Computed values

Al(acac) adsorbed on Al-terminated Ni2Al3(10-11) (acac: acetylacetonate) was studied in rev-vdW-DF2 (remark: this method missed its lab check), where its formation energy referenced to solid Al and gas-phase CH$_{4}$, H$_{2}$O and H$_{2}$ equals 2.35 eV. Within r2SCAN+rVV10, the reaction C=C + HBr → C(Br)-CH of one molecule with one C=C bond in amorphous C$_{96}$H$_{54}$ (a-C:H, [H] = 36 at.%) (min. found across such bonds) (remark: barely checked against measurements; the glass is a bond-switching model; probably about 0.2 eV too low, to judge by coupled cluster on molecules) is found to have a TS energy (relative to the isolated molecule and bare glass) of 0.34 eV. MoO$_{2}$I$_{2}$ on the (110) surface of molybdenum precovered with 5.3 iodine atoms per nm² (simulation cell of 1.12 nm² in the surface plane) was studied in RPBE//rev-vdW-DF2 (remark: the same calculation in rev-vdW-DF2 missed its lab check on clean surfaces; the layer rearranges into a higher form than its reference, and a lower one may exist; it may split as it lands), where its E$_{ads}$ − E$_{ads}$(clean surface), positive if weaker equals 3.65 eV. the gas-phase reaction Mg(OtBu)2 + NH3 → Mg(NH2)(OtBu) + tBuOH was studied in ωB97M-V//PBE0-D3(BJ) (remark: not checked against measurements), where its ΔG (298 K, 1 bar) equals 44 kJ mol⁻¹, its ΔG (500 K, 1 bar) equals 32 kJ mol⁻¹ and its ΔG (700 K, 1 bar) equals 19 kJ mol⁻¹. Within RPBE on r2SCAN geometries, vacancy-mediated Bi diffusion in gold (Au) (#225) (occupying the Au lattice site, associated with a missing Au atom) (remark: the same calculation in r2SCAN missed its lab check on differences between solutes) is found to have an activation energy of diffusion with equilibrium vacancies of 0.54 eV and a diffusion activation energy at constant vacancy concentration of 0.25 eV. F interstitial at the B20-CoSi(001)/Ti(0001) CSL interface (interfacial solute density of one atom per 1.15 nm², 6:15 surface cells in coincidence at 0°, titanium layer strained by 3.4% and -0.5%) was studied in DFT (r2SCAN) (remark: this method missed its lab check; an idealized interface, with no sites tried inside the Ti; the partner has distorted; r2SCAN probably overstates its magnetism; a lower, rearranged form isn't counted; may not be fully relaxed; the host has moments that may be an artifact; the interface was relaxed in a higher electronic state; the conductor would break within itself first), where its ΔW$_{sep}$ per solute atom (Rice-Wang), solute on the CoSi fracture surface, negative for embrittlement equals -0.10 eV and its W$_{sep}$(segregated) − W$_{sep}$(clean) per unit area, solute on the CoSi fracture surface equals -0.01 J m⁻². Pd incorporated on the Rh sublattice in rhodium silicide (RhSi) (#62) was studied in optB86b-vdW on r2SCAN geometries (remark: not checked against measurements), where its dissolution energy of Pd with elemental bulk Pd and Rh as reference states equals 0.43 eV. the aqueous conversion of [Ru(NH3)6(H2O)]⁴⁺ (capped trigonal prismatic, singlet) to [Ru(NH3)6]⁴⁺ (octahedral, triplet) (any H2O consumed or released counted as liquid water) was studied in r2SCAN-D4/SMD//B3LYP-D4 with no outer waters (remark: not checked against measurements), where its change in standard Gibbs free energy at 25 °C equals -2.5 kJ mol⁻¹. Within PBEsol with a finer k-mesh on r2SCAN+rVV10 geometries, a short-circuited W(111)/wurtzite Al$_{0.86}$B$_{0.14}$N(0001)/W(111) capacitor (8 cation monolayers, alloy ordered with zigzag chains of the minor cation, misfit taken up by straining the bcc W, atomically abrupt interfaces, no domain walls) (remark: the same calculation in HSE06 missed its lab check) is found to have an electron barrier height for polarization directed away from the interface of 2.54 eV, a φ$_{Bn}$ at the interface where P points from the film into the electrode of 1.92 eV, a φ$_{Bp}$ at the interface where P points from the electrode into the film of 1.84 eV and a hole barrier height for polarization directed toward the interface of 2.46 eV. Within HSE06-D3(BJ)//r2SCAN+rVV10, the reaction Sn* + 4 F* + 3 Ga(NMe2)3(g) → Sn vacancy + SnF(NMe2)3(g) + 3 GaF(NMe2)2(g) at a top Sn atom (originally bonded to 5 O and 1 F) on fluorinated rutile SnO2(110), with 9.3 F per nm² (1.29 nm² cell) (remark: r2SCAN+rVV10 missed its lab check on which materials etch; sensitive to the slab's thickness) is found to have a net reaction energy per atom removed of 5.00 eV. A Ga atom (bonded to 5 O; 3.16 Å from the defect) at interstitial H (charge -1; as a hydroxyl; nearest metals Ga at 2.4 Å, In at 2.7 Å, Ga at 2.8 Å, Ga at 3.1 Å and Ga at 3.2 Å) in a-InGaO (In:Ga = 1:2) was studied in HSE06 on r2SCAN geometries (remark: such values missed their lab check; a learned potential made the glass; metals trap two of the electrons, and in HSE06 such forms are almost never as stable as charge +1; includes a lasting rearrangement of the glass), where its gallium-71 quadrupolar coupling C_Q equals -33.0 MHz. Ni in an interstitial position in alpha-alumina (charge -1, spin 1/2, about C1 symmetry, nucleus: Ni with 3 O at 1.97 to 2.22 Å and 4 Al at 2.18 to 2.28 Å, part of the defect and with the most spin) was studied in DD-PBE0 on HSE06 geometries (remark: this charge is never the stable one), where its spin density integrated over the atom's Voronoi cell equals 0.216 electrons. Within DFT (r2SCAN), an extra F atom in amorphous Cu50Ta50 (in one cell, at the highest saddle of the easiest endless path, with nearby atoms Ta 2.12, Ta 2.17, Cu 2.27, Cu 2.32, Ta 2.34, Ta 2.66, Ta 2.72 Å away, without zero-point energy) (remark: not checked against measurements; for H in metallic glasses such barriers are mostly above the measured ones; a learned potential made the glass) is found to have an E$_{a}$,perm (per atom, vs. F$_{2}$ gas) of -1.04 eV and an activation energy for diffusion of 1.62 eV. An O atom (of a hydroxyl; neighbours Ga at 1.90 Å (which has 4 O), Zn at 2.08 Å (4 O), Zn at 2.26 Å (5 O); H at 1.012 Å; 1.01 Å from the defect) at interstitial H (charge +1; as a hydroxyl; nearest metals Ga at 2.4 Å, Zn at 2.4 Å, Zn at 2.5 Å, Ga at 2.6 Å and Zn at 2.7 Å) in amorphous Ga-Zn oxide (Ga:Zn = 1:5) was studied in LAK ΔSCF on r2SCAN geometries (remark: a learned potential made the glass; without the cell's charged background, about 0.2 eV higher per unit of positive charge), where its O 1s BE shift vs. mean O BE of the defect-free film equals 1.65 eV. The complex formed by F incorporated on the O sublattice and Ta incorporated on the Hf sublattice in HZO (HfZrO$_{4}$) (#7) (polar orthorhombic phase, Hf and Zr in alternate (001) planes, charge -2, on the O site with 2 Hf at 2.13 to 2.25 Å and 2 Zr at 2.13 to 2.26 Å, atom: F with 2 Zr at 2.15 to 2.35 Å, 1 Hf at 2.18 Å and 6 O at 2.46 to 2.78 Å, part of the defect) was studied in DFT (r2SCAN), where its F Bader charge q (ground state) equals -0.81 e. Within dielectric-dependent r2SCAN hybrid on r2SCAN geometries, Ti on an interstitial site at the Shockley partial with a 90° angle between Burgers vector and dislocation line in germanium (Ge) (#227) (Burgers vector 1/6⟨112⟩, line along ⟨110⟩, glide plane (111), core structure: glide set, with the double-period reconstruction, one defect per 16.1 Å of line) (remark: the same calculation in r2SCAN missed its lab check in Si; an electronic state is unsure) is found to have a binding energy to the dislocation (positive = attractive) for a mid-gap Fermi level, charge state 0 at the core and +1 in the bulk of 0.90 eV. Within DFT (r2SCAN), Sn migration by the vacancy mechanism in VN (P-6m2) (on V's site, paired with a vacancy of V) (remark: not checked against measurements; a structure wasn't relaxed in its final electronic state) is found to have an E$_{b}$(solute–vacancy), with E$_{b}$ > 0 for attraction of 0.65 eV. Within DFT (r2SCAN), a Ga atom (bonded to 5 O; 2.42 Å from the defect) at interstitial H (charge +1; as a hydroxyl; nearest metals Ga at 2.4 Å, Ga at 2.4 Å, Zn at 2.5 Å, Zn at 2.6 Å and Zn at 2.9 Å) in a-GaZnO (Ga:Zn = 1:1) (remark: not checked against measurements; a learned potential made the glass; without the cell's charged background, about 0.2 eV higher per unit of positive charge; with the core hole its sign may differ) is found to have an initial-state Ga 1s core-level binding energy shift relative to the Ga average in the defect-free film of -0.05 eV and a change in the atom's initial-state Ga 1s binding energy on introducing the defect of 0.22 eV. SiH3 adsorbed on Si-terminated tetragonal WSi2(112) precovered with 9.6 CO per nm² (1.24 nm² cell) was studied in rev-vdW-DF2 (remark: the surface itself rearranges; the layer rearranges into a lower form than its reference; an adsorbed state may be short-lived; the layer has a lower arrangement that the search missed; the search may have missed a lower arrangement of the layer; may include a further rebuilding of the surface; the layer is metastable), where its minimum Si(ads)-Si(surf) bond distance equals 2.39 Å and its length of the Si–H bond in the adsorbed state equals 1.49 Å. The band of the wag of CH2 bonded to C and Mo (mixed with the rock of CH3 bonded to C; one mode per cell) at the reacting site after the step O-MoCl4* + AlEt3 → O-MoEtCl3* + AlEt2Cl (earlier: MoCl5 binds at O-H and loses Cl as HCl) on SiO$_{2}$(101) (α-cristobalite, 4.9 single silanols/nm²) (lateral cell size 1.6 nm²) was studied in r2SCAN+rVV10 (remark: the product may have lower forms), where its relative contribution of the named vibration to the band equals 55 %. Ag incorporated on the Zn sublattice in zinc oxide (ZnO) (lowest-energy structure taken separately for each charge) was studied in HSEsol (remark: not checked against measurements), where its relaxation volume ΔV$_{rel}$ of the -1 charge state, Fermi energy at the valence band edge equals 6.8 Å3, its defect relaxation volume in charge state -1 at E$_{F}$ = E$_{CBM}$ equals 4.4 Å3, its biaxial strain coefficient of the formation energy ((001) plane, tensile strain positive) in charge state -1, Fermi energy at the valence-band maximum equals -54 meV/% and its ∂E$_{form}$/∂ε for [100] uniaxial loading with free lateral relaxation, tensile strain positive, charge -1, Fermi energy at the VBM equals -15 meV/%. The complex formed by B incorporated on the Mg sublattice and a missing O atom in magnesium oxide (MgO) (charge +2, Cs symmetry, local vibrational mode: the 2nd highest of 4) was studied in DFT (r2SCAN) (remark: its lab check passed, but had no case like this), where its harmonic vibrational wavenumber equals 1137 cm⁻¹ and its harmonic LVM frequency for ¹⁰B instead of ¹¹B at the defect B site equals 1179 cm⁻¹. Within rev-vdW-DF2, the band of the antisymmetric N-H stretch of hydrogen-bonded NH2 bonded to Si (one mode per cell) at the reacting site after the step N-H* + SiMe3(NMe2) → N-SiMe3* + HNMe2 on β-Si$_{3}$N$_{4}$(10$\bar{1}$0) with NH$_{2}$ and NH coverages of 4.5 and 4.5 nm⁻² (lateral cell size 1.3 nm²) (remark: the product may have lower forms) is found to have a mean bond distance of the stretching bonds of 1.023 Å. Within DFT (r2SCAN), an In atom (bonded to 4 O; to 5 O without the defect; 3.83 Å from the defect) at an O vacancy holding one H (charge +1; as H on metal; the missing O was bonded to 3 Ga; nearest metals Ga at 1.9 Å, Ga at 2.1 Å, Ga at 2.4 Å, Ga at 3.4 Å and Ga at 3.6 Å) in amorphous In-Ga oxide (In:Ga = 1:5) (remark: not checked against measurements; a learned potential made the glass; includes a lasting rearrangement of the glass; without the cell's charged background, about 0.2 eV higher per unit of positive charge; with the core hole its sign may differ) is found to have an initial-state In 1s core-level binding energy shift relative to the In average in the defect-free film of 0.68 eV and a change in the atom's initial-state In 1s binding energy on introducing the defect of 0.44 eV.